With LAK on r2SCAN geometries, we obtain for a Zn atom (bonded to 4 O at 1.90 to 2.15 Å) in amorphous Ga-Zn oxide (Ga:Zn = 2:1) (defect-free, quenched sample 3) (remark: such values missed their lab check; a learned potential made the glass; the sign means little, as η is near 1) a quadrupole coupling C_Q of ⁶⁷Zn of 21.4 MHz.